* tetragonal PtPdGe in I4̄m2, No. 119: PET-MAD-S 1.6 (machine-learned potential) single-crystal elastic constant C44 51.74 GPa, ν_VRH 0.389, isotropic aggregate VP 4.144 km s⁻¹, polycrystalline transverse sound velocity 1.768 km s⁻¹, elastic Debye temperature θD 234.4 K